Formula & Space group & Theory & K$_{0}$ [GPa] \\
\hline
tetragonal BaAuIn$_{2}$Si & I4mm & DFT (PBEsol) & 62 \\